Simulation summary

We ran a mean-field microkinetic model on r²SCAN+rVV10//rev-vdW-DF2 (worse than guessing on published processes) on Ru growth on Ru(0001) by thermal ALD with alternating pulses of Ru(acac)3 and CH3CH2OH (doses: 10 Pa for 2 s then 100 Pa for 10 s, with 5 s purges, acac: acetylacetonate) (remark: this model missed its lab check; the model has no sink for the precursor's carbon, so any that stays limits growth; no growth of Ru, with solid C favoured; that may be false, as this functional puts deposition too far uphill) and found that its net GPC (Ru, 100 °C) is 0.00 atoms/nm², its net GPC (Ru, 200 °C) is 0.00 atoms/nm², its net GPC (Ru, 300 °C) is 0.00 atoms/nm² and its net GPC (Ru, 400 °C) is 0.00 atoms/nm².